Calculated properties

compound; case; method; remark; result
otherwise hydrogen-terminated Si(001) 2x1 surface with non-rebonded SB-type steps; reaction AsH2C(CH3)3(g) → AsHC(CH3)3* + H* (dissociative adsorption) at two neighbouring atoms of a step's edge (bare Si and bare Si), surface cell area 4.73 nm²; r2SCAN+rVV10; not checked against measurements; "adsorption energy before reaction (negative if bound) -1.09 eV; reaction energy (from the separated reactants to the product) -2.50 eV"
OH-covered a-SiO2 with 4.1 OH nm⁻²; reaction O-H* + SiH3(NSi2H6) → O-SiH2(NSi2H6)* + H2 (first ligand exchange), surface cell area 1.45 nm²; rev-vdW-DF2//r2SCAN+rVV10; "not checked against measurements; one patch of a glass that a learned potential made"; "adsorption energy before reaction (negative if bound) -0.66 eV; reaction energy (from the separated reactants to the separated products) -1.29 eV; reaction energy (from the separated reactants to the separated products, at the best site found) -1.51 eV; reaction energy (from the separated reactants to the adsorbed products, before desorption) -1.35 eV; desorption energy of the gaseous product 0.06 eV"